At the r2SCAN+rVV10 level, the lithium barium gallium selenide LiBa₂GaSe₄ (P2₁/m) shows a band centre from the valence band top (filled shells, Se 4p) of -1.73 eV.
At the DFT (r2SCAN) level, the La-Sc-Co compound LaSc₂Co₉ (R3̄m) shows an electrons per atom (filled shells, Co 3d) of 7.8 and a band centre from the Fermi level (filled shells, Co 3d) of -2.57 eV.
According to DFT (r2SCAN), the Cu-Zn-In compound Cu₁₅Zn₄In (P4/mmm) has a width of hyperbolic range of 0.00 eV and a mean interband ε2 from 800 to 2500 nm of 12.
According to DFT (r2SCAN), Ca5GaGe2 (I4/mcm) has a bulk modulus of 38 GPa.